| Formula | Case | Functional | Remark | ¹¹⁵In C_Q [MHz] | EFG tensor asymmetry |
|---|---|---|---|---|---|
| InGaZnO<sub>4</sub> (amorphous, low density, 5.53 g/cm³) | In atom (bonded to 5 O at 2.11 to 2.18 Å), pristine structure from quench run 8 | r²SCAN | such values missed their lab check, which had only other elements; a learned potential made the glass | 246 | 0.26 |